DFT results

## Pb5CdSe3Te3 (P3m1)
HSE06 results
remark: without LO-TO splitting
highest optical phonon frequency at Γ: 143 cm-1

## AuPtNb₂ (I4/mmm, No. 139)
r²SCAN results
electron-phonon resistivity at 300 K: 13.9 micro-ohm cm

## AlCuIr₂ (P4mm, No. 99)
PET-MAD-S 1.6 (machine-learned potential) results
remark: without LO-TO splitting
highest optical phonon frequency at Γ: 334 cm-1

## GaCoMn₂ (P4mm, No. 99)
PBEsol+DMFT results
largest long-lived d-shell local moment in the paramagnetic state: 3.419 Bohr magnetons
largest instantaneous d-shell magnetic moment: 3.609 Bohr magnetons

## L10 titanium aluminide, -1% uniaxial strain along [001]
PET-MAD-S 1.6 (machine-learned potential) results
atomic volume: 16.0 Å³/atom

## GaBAsSb (Pmm2, No. 25), at 1.5 GPa
OFR2 results
atomic volume: 20.0 Å³/atom

## OsRb₂O₂F₄ (C2/m, No. 12)
LDA results
atomic volume: 14.8 Å³/atom

## Cs2CuAuO4 (Amm2)
GGA-PBEsol results
remark: without LO-TO splitting
highest optical phonon frequency at Γ: 630 cm-1

## In₂AlCo₄Ge (Pmmm, No. 47), +1.5% biaxial strain in the (001) plane
r²SCAN results
electronic density of states near the Fermi level (within about 0.2 eV): 0.436 states/eV per atom
DOS spin polarization near EF: -4.48 %
highest spin magnetic moment among all atomic sites: 0.962 Bohr magnetons
E(ε) − E(0): 5.201 meV atom⁻¹
half-trace of the in-plane stress tensor (compression negative): 3.880 GPa

## Nb6NiGa (Pm-3)
GGA-PBEsol results
atomic volume: 16.3 Å³/atom

## LaIrZn (P-6m2)
HSE06 results
atomic volume: 22.0 Å³/atom

## AlB2-type manganese diboride, +1.5% uniaxial strain along [1-100], other dimensions held
MS2 results
net spin moment: 0.00 μB/atom
expt.: unstrained MnB2 (AlB2 type, P6/mmm): saturation moment per atom = 0.0633 μB

## A15 IrMo₃, at 5 GPa
HSEsol results
atomic volume: 14.6 Å³/atom

## IrRu₂W (Ama2, No. 40)
GGA-PBEsol results
electronic density of states near the Fermi level (within about 0.2 eV): 0.652 states/eV per atom
G_VRH: 213.1 GPa
isotropic Young's modulus in the Voigt–Reuss–Hill (VRH) scheme: 533.6 GPa
Poisson's ratio (Hill): 0.252
polycrystalline longitudinal elastic wave velocity vl: 6.122 km s⁻¹
vt (polycrystal): 3.523 km s⁻¹

## In2PBi (R3m), on the lattice of In2PSb
GGA-PBEsol results
lowest optical phonon frequency at Γ (imaginary shown as negative): 12.18 cm-1

## NbSi₂C₃ (I4̄m2, No. 119)
WC results
electronic density of states near the Fermi level (within about 0.2 eV): 0.462 states/eV per atom

## WPd3 (P63/mmc), on the lattice of WRh3
r²SCAN results
electronic density of states near the Fermi level (within about 0.2 eV): 0.781 states/eV per atom

## CuAgMg (P4/nmm, No. 129)
r2SCAN+SOC results
atomic volume: 15.8 Å³/atom

## Ti3C2N (P-3m1)
HSE06 results
lowest optical phonon frequency at Γ (imaginary shown as negative): 189.2 cm-1

## YSeO₃F (P2₁/m, No. 11), +1.5% uniaxial strain along [100], other dimensions held
r2SCAN+D3(BJ)-ATM results
remark: without LO-TO splitting
highest optical phonon frequency at Γ: 867 cm-1

## AlCo₃Zr₂ (R3̄m, No. 166)
HSE06 results
bulk modulus K: 163 GPa

## YNi4Ge (Cmmm)
PBEsol+DMFT results
largest long-lived d-shell local moment in the paramagnetic state: 0.074 Bohr magnetons
largest instantaneous d-shell magnetic moment: 1.009 Bohr magnetons
mass enhancement factor: 1.346

## B₂PAs (Pmc2₁, No. 26), +1.2% biaxial strain in the (001) plane
GGA-PBEsol results
remark: without LO-TO splitting
highest optical phonon frequency at Γ: 757 cm-1

## NbTa₂LiO₈ (C2, No. 5)
HSE06 results
remark: doubtful: it includes the strain energy of another functional's geometry
ΔH_mix relative to LiTa₃O₈ (C2/c) and LiNb₃O₈ (C2/c): -2.796 meV atom⁻¹